{"formula": "amorphous SiCN:H with a hydrogen content of 21 at.% (simulation cell Si₄₆N₃₂C₂₆H₂₈)", "case": "reaction Si-C + H2O → Si-OH + H-C of one molecule with one Si-C bond, molecule alongside one representative 1.9 Å linkage but not yet reacted, for attack on Si (linked to 2 N, 2 C) with C leaving (linked to 2 H, 2 Si, at 107°/110°/112° to the bond)", "xc": "r²SCAN+rVV10", "remark": "the glass is a bond-switching model; other bonds change too", "Bader charge of the attacked Si [e]": 2.83, "Bader charge of the leaving C [e]": -1.36, "Bader charge of the molecule's O [e]": -1.42, "Bader charge of the transferred H [e]": 0.65}
{"formula": "gas-phase reaction Al(CH3)BrCl → Al(CH3)Br + Cl", "xc": "a collision-limit estimate on PBE0-D3(BJ) with Lindemann falloff", "remark": "not checked against measurements", "log10 of an upper bound on the rate constant in s⁻¹ (300 °C, in 100 Pa of N2)": -27.1}
{"formula": "a-InGaZnO (In:Ga:Zn = 1:2:1)", "case": "Zn atom (bonded to 4 O and 1 H; to 5 O without the defect; 1.92 Å from the defect) at an O vacancy holding one H (charge -1; as H on metal; the missing O was bonded to 1 In and 2 Ga; nearest metals In at 1.6 Å, Ga at 1.7 Å, Ga at 2.0 Å, Zn at 3.4 Å and In at 3.8 Å)", "xc": "r2SCAN", "remark": "such values missed their lab check; a learned potential made the glass; metals trap two of the electrons, and in HSE06 such forms are almost never as stable as charge +1", "quadrupole coupling C_Q of ⁶⁷Zn [MHz]": 29.5, "field-gradient asymmetry η": 0.59}
{"formula": "Mo₃Al", "sg": "No. 223", "case": "bound O–vacancy pair, with the vacancy on the Al site,, O coordinated by 4 Mo, vacancy formation energy included, O referenced to O₂ gas and removed Al to elemental Al", "xc": "r2SCAN", "remark": "not checked against measurements", "solution energy (without zero-point energy) [eV]": 2.03, "solution energy (with zero-point energy) [eV]": 2.06}
{"formula": "gas-phase dissociative ionization e⁻ + Ru(allyl)2(CO) → Ru(allyl)(CO) + allyl⁺ + 2 e⁻", "xc": "r²SCAN-D4//ωB97X-D3(BJ)", "remark": "not checked against measurements", "thermochemical threshold energy at 0 K [eV]": 11.14}
{"formula": "amorphous In-Ga-Zn oxide (In:Ga:Zn = 5:1:3)", "case": "O atom (bonded to 3 In; 3.85 Å from the defect) at an O vacancy (charge +2; the missing O was bonded to 3 In; nearest metals In at 2.3 Å, In at 2.6 Å, In at 2.6 Å, Zn at 2.9 Å and In at 2.9 Å)", "xc": "r2SCAN", "remark": "not checked against measurements; a learned potential made the glass; without the cell's charged background, about 0.2 eV higher per unit of positive charge; with the core hole its sign may differ", "initial-state O 1s binding-energy shift (relative to its element's mean in the defect-free film) [eV]": -0.06, "initial-state O 1s binding-energy shift (relative to the same atom without the defect) [eV]": 0.03}
{"formula": "clean monoclinic HfO₂(1̄11) surface", "case": "intact adsorbed CF4, 0.76 nm⁻² coverage", "xc": "r²SCAN on r²SCAN+rVV10 geometries", "shift of the vacuum level by the adsorbate (relative to the adsorbate-free surface) [eV]": -0.26}
{"formula": "RhBr(CO)⁻ + CO⁺ ion-pair channel of gas-phase RhBr(CO)₂ under electron impact", "xc": "PBE0-D3(BJ)//ωB97X-D3(BJ)", "remark": "not checked against measurements", "thermochemical threshold energy at 0 K [eV]": 13.18}
{"formula": "surface reaction SiF_ad → F_ad + Si_ad on the Ni termination of δ-Ni₂Si(100) (unit cell with b < a < c)", "xc": "RPBE//rev-vdW-DF2", "activation barrier from the adsorbed reactant [eV]": 1.34}
{"formula": "single Al-for-Mo substitution 1.1 Å under the terminating Si plane of tetragonal MoSi₂(112)", "xc": "rev-vdW-DF2", "remark": "this method missed its lab check on pure metals", "substitution energy (Al taken from solid Al, Mo returned to solid Mo) [eV]": 2.47, "segregation energy (from the like site 5.0 Å deep, negative if this site is favored) [eV]": -0.33}
{"formula": "zinc-blende SiGe", "sg": "F-43m", "case": "vacancy of Ge next to a vacancy of Si, an ordered alloy, charge +1, spin 1/2, about Cs symmetry, nucleus: Si with 4 Ge at 2.40 to 2.41 Å, 3.92 Å from the atom with the most spin", "xc": "r²SCAN on HSE06 geometries", "net spin on the atom (in its Voronoi cell) [electrons]": 0.034}
{"formula": "gaseous trimethylsilane (SiHMe3)", "case": "C atom (bonded to 3 H and Si; one of 3 alike), molecule in vacuo", "xc": "r²SCAN ΔSCF on r²SCAN+rVV10 geometries", "core-level C 1s binding energy (from the vacuum level, calibrated to one measured line) [eV]": 289.92, "core-level C 1s binding-energy shift (relative to C bonded to 4 H in gaseous CH4) [eV]": -0.92, "initial-state part of the C 1s shift (relative to C bonded to 4 H in gaseous CH4) [eV]": -0.11, "final-state (screening) part of the C 1s shift (relative to C bonded to 4 H in gaseous CH4) [eV]": -0.81}
{"formula": "I atom loss from gaseous SnOI to form SnO", "xc": "B2GP-PLYP-D3(BJ)//ωB97X-D3(BJ)", "remark": "not checked against measurements", "bond dissociation energy at 0 K [eV]": 0.56}
{"formula": "O-deficient orthorhombic Pca2_1 HfO₂ with uncompensated vacancies on 1.56% of the O sites", "case": "relaxed lattice, Hf₃₂O₆₃ simulation cell", "xc": "HSE06 on r²SCAN+rVV10 geometries", "remark": "not checked against measurements", "theoretical band gap (counting any defect levels) [eV]": 2.76}
{"formula": "CoSi2 (cobalt silicide)", "sg": "Fm-3m, cubic", "case": "Na dopant on a Co site, rich limits set by the pure elements or spontaneous vacancies, ignoring other compounds", "xc": "PBEsol on r²SCAN geometries", "remark": "not checked against measurements", "solution energy (Co-rich, Na from bulk Na) [eV]": 5.17, "solution energy (Si-rich, Na from bulk Na) [eV]": 3.44}
{"formula": "a-InGaZnO₄ (low density, 4.75 g/cc)", "case": "O atom (neighbours Ga at 1.92 Å (which has 4 O), In at 2.19 Å (5 O), In at 2.23 Å (5 O), Zn at 2.23 Å (4 O); 3.85 Å from the defect) at an O vacancy (charge 0; the missing O was bonded to 2 Ga and 1 Zn; nearest metals Ga at 2.1 Å, Ga at 2.4 Å, Zn at 2.6 Å, In at 3.6 Å and In at 3.6 Å), 1 eV smearing, energy calibration from the experimental ZnO peak position", "xc": "r²SCAN with a full core hole", "remark": "such values missed their lab check; a learned potential made the glass", "onset of the O K-edge absorption (where the cross-section reaches 0.25 Mb) [eV]": 531.73, "centroid of the O K-edge absorption (over 528 to 548 eV) [eV]": 538.35, "peak energy of the O K-edge absorption (1st of 4 peaks) [eV]": 534.1, "peak energy of the O K-edge absorption (2nd of 4 peaks) [eV]": 537.4, "peak energy of the O K-edge absorption (3rd of 4 peaks) [eV]": 539.0, "peak energy of the O K-edge absorption (4th of 4 peaks) [eV]": 545.9}